| formula | symmetry | method | permittivity at 633 nm (ε1) | permittivity at 633 nm (ε2) |
|---|---|---|---|---|
| GaNiSr2 | #160 | r²SCAN+rVV10 | -7.3 | 8.1 |
| Cu7P | #225 | r²SCAN | -16 | 13 |
| Ga2In2Mg3 | #2 | r²SCAN | -33 | 30 |
| Sn2Cu2Mg2Ca | #166 | r²SCAN | 12 | 21 |
| HfTa5Mn4 | P4/mmm | r²SCAN | 12 | 32 |
| MnH2Te2 | #12 | r²SCAN+rVV10 | 4.9 | 7.2 |
| Sn3Ni4La2Ge | #115 | r²SCAN | -1.6 | 14 |
| AlNb2TiB8 | #191 | r²SCAN | -1.6 | 24 |
| Y3Pd2Sn4 | C2/m | r²SCAN | 4.4 | 16 |
| BiPt2Te | #164 | r²SCAN+rVV10 | -7.5 | 28 |
| Eu2PdSi3 | P6/mmm | r²SCAN | 5.0 | 13 |
| Ni3CuSe8 | #12 | r²SCAN | -8.4 | 22 |
| Zn3BaSb3 | #148 | r²SCAN+rVV10 | 9.9 | 5.9 |
| CuPd3Se6 | R3 | r²SCAN | -4.3 | 21 |
| CrWV | #63 | r²SCAN | 3.3 | 28 |
| SnZrY | #129 | r²SCAN | 7.5 | 18 |